* ScRhGaAl4 (P4/mmm): hybrid DFT (HSE06) second-order elastic constant C33 205.7 GPa, second-order elastic constant C44 68.84 GPa, polycrystalline Poisson's ratio ν (Hill average) 0.243, longitudinal wave velocity of the polycrystalline aggregate 6.545 km s⁻¹, transverse acoustic velocity vT in polycrystalline form 3.812 km s⁻¹, Debye temperature from elastic wave velocities 492.0 K
* Hf2Ir2Zn (P4/mbm): DFT (LDA) DOS near EF (about ±0.2 eV) 0.671 states/eV per atom